{"compound": "Sn5Se4", "space_group": "P21/c", "method": "PBEsol", "lowest optical phonon at the zone centre (negative if imaginary) [cm⁻¹]": 21.45}
{"compound": "Co4NiCu2", "space_group": "R3m", "method": "PBEsol", "lowest optical phonon at the zone centre (negative if imaginary) [cm⁻¹]": 63.64}
{"compound": "GaAl4N2P3", "space_group": "I-4m2, No. 119", "method": "PBEsol", "lowest optical phonon at the zone centre (negative if imaginary) [cm⁻¹]": 87.19}
{"compound": "CaRhBi2", "space_group": "P4/nmm, No. 129", "method": "PBEsol", "lowest optical phonon at the zone centre (negative if imaginary) [cm⁻¹]": 37.24}
{"compound": "TiPdAl", "space_group": "P63/mmc, No. 194", "method": "MACE-MPA-0 (machine-learned potential)", "lowest optical phonon at the zone centre (negative if imaginary) [cm⁻¹]": 53.73}
{"compound": "MoFe2Pt3", "space_group": "P4/mmm, No. 123", "method": "PBEsol", "lowest optical phonon at the zone centre (negative if imaginary) [cm⁻¹]": 66.18}
{"compound": "FeCo2Ni", "space_group": "P4mm, No. 99", "method": "MEAM (force field)", "lowest optical phonon at the zone centre (negative if imaginary) [cm⁻¹]": 116.0}
{"compound": "Pd3AuBi2Sb6", "space_group": "R-3", "method": "PBEsol", "lowest optical phonon at the zone centre (negative if imaginary) [cm⁻¹]": 38.15}
{"compound": "VWCr2", "space_group": "Fm-3m, No. 225", "method": "MACE-MPA-0 (machine-learned potential)", "lowest optical phonon at the zone centre (negative if imaginary) [cm⁻¹]": 227.3}
{"compound": "Nb5AlSn2", "space_group": "I4/mcm", "method": "PET-OMat-S (machine-learned potential)", "lowest optical phonon at the zone centre (negative if imaginary) [cm⁻¹]": 32.58}
{"compound": "La2IrPd", "space_group": "P4/mmm", "method": "PBEsol", "lowest optical phonon at the zone centre (negative if imaginary) [cm⁻¹]": 52.62}
{"compound": "CaLaPd4Ge2", "space_group": "P-6m2, No. 187", "method": "PBEsol", "lowest optical phonon at the zone centre (negative if imaginary) [cm⁻¹]": 51.72}
{"compound": "V3Cr3Ge2", "space_group": "R32, No. 155", "method": "r2SCAN", "lowest optical phonon at the zone centre (negative if imaginary) [cm⁻¹]": 154.5}
{"compound": "MgGa2", "space_group": "I4/mmm", "method": "PET-OMat-S (machine-learned potential)", "lowest optical phonon at the zone centre (negative if imaginary) [cm⁻¹]": 77.26}
{"compound": "LaY4", "space_group": "R-3m, No. 166", "method": "MACE-MPA-0 (machine-learned potential)", "lowest optical phonon at the zone centre (negative if imaginary) [cm⁻¹]": 36.94}
{"compound": "In3Ga2Sn2", "space_group": "C2/m", "method": "PBEsol", "lowest optical phonon at the zone centre (negative if imaginary) [cm⁻¹]": 43.05}
{"compound": "MnRh3Pt", "space_group": "P21/m, No. 11", "method": "r2SCAN", "remark": "not the ground state", "lowest optical phonon at the zone centre (negative if imaginary) [cm⁻¹]": 107.5}
{"compound": "V2FePt6", "space_group": "P-62m, No. 189", "method": "PBEsol", "remark": "not the ground state", "lowest optical phonon at the zone centre (negative if imaginary) [cm⁻¹]": 78.58}
{"compound": "Ni6In2C", "space_group": "Fm-3m, No. 225", "method": "PET-OMat-S (machine-learned potential)", "lowest optical phonon at the zone centre (negative if imaginary) [cm⁻¹]": 88.63}
{"compound": "TaAu2Cu", "space_group": "P4/mmm, No. 123", "method": "PET-OMat-S (machine-learned potential)", "lowest optical phonon at the zone centre (negative if imaginary) [cm⁻¹]": 75.98}
{"compound": "LaRhNiSnAs", "space_group": "P4/nmm", "method": "PBEsol", "lowest optical phonon at the zone centre (negative if imaginary) [cm⁻¹]": -46.86}
{"compound": "Ca2Ga3Al", "space_group": "Cm", "method": "PET-OMAD-S (machine-learned potential)", "lowest optical phonon at the zone centre (negative if imaginary) [cm⁻¹]": 90.80}
{"compound": "Co3Pd", "space_group": "P63/mmc, No. 194", "method": "MEAM (force field)", "lowest optical phonon at the zone centre (negative if imaginary) [cm⁻¹]": 141.1}
{"compound": "Pb4SnSe5", "space_group": "Immm, No. 71", "method": "PET-OMat-S (machine-learned potential)", "lowest optical phonon at the zone centre (negative if imaginary) [cm⁻¹]": -50.06}
{"compound": "Sc4C2F", "space_group": "R-3m", "method": "SevenNet-l3i5 (machine-learned potential)", "lowest optical phonon at the zone centre (negative if imaginary) [cm⁻¹]": 58.94}
{"compound": "ReSeTe", "space_group": "P-1, No. 2", "method": "rVV10", "lowest optical phonon at the zone centre (negative if imaginary) [cm⁻¹]": 92.96}
{"compound": "ScZrGe4", "space_group": "Amm2, No. 38", "method": "PET-MAD-S 1.6 (machine-learned potential)", "lowest optical phonon at the zone centre (negative if imaginary) [cm⁻¹]": 95.70}
{"compound": "RbLiZnO2", "space_group": "C2/m, No. 12", "method": "PBEsol", "lowest optical phonon at the zone centre (negative if imaginary) [cm⁻¹]": 51.33}
{"compound": "HfCrFeAl", "space_group": "F-43m, No. 216", "method": "MACE-MPA-0 (machine-learned potential)", "lowest optical phonon at the zone centre (negative if imaginary) [cm⁻¹]": 175.0}
{"compound": "InGeO3", "space_group": "P-31m, No. 162", "method": "PBEsol", "lowest optical phonon at the zone centre (negative if imaginary) [cm⁻¹]": 79.27, "mean electronic relative permittivity": 4.250, "long-wavelength refractive index (mean over directions)": 2.062}
{"compound": "MgAgP", "space_group": "F-43m, No. 216", "method": "PBEsol", "lowest optical phonon at the zone centre (negative if imaginary) [cm⁻¹]": 131.5}
{"compound": "InMnI3", "space_group": "C2/m, No. 12", "method": "PBEsol", "remark": "not the ground state", "lowest optical phonon at the zone centre (negative if imaginary) [cm⁻¹]": 22.88}